With transition-state theory on optB88-vdW//r2SCAN+rVV10, we obtain for the reaction O-H* + RuCp2 → O-Ru(C5H5)* + CpH (RuCp2 = bis(cyclopentadienyl)ruthenium) at a full inhibitor layer of butylphosphonic acid (bound by BuPO3H2 + OH* → PC4H10O3* + H2O; 0.7 per nm²) on methylated amorphous SiO₂ as a model for SiOCH, with 2.8 Si–CH₃ nm⁻² and 1.4 OH nm⁻² (1.45 nm² periodic slab, gas held at 10 Pa) (remark: not checked against measurements; one patch of a glass that a learned potential made; the slab may have a lower form; with estimated vibrations) a log10 of the rate constant of the reaction from the adsorbed state in s⁻¹ (250 °C) of -9.6.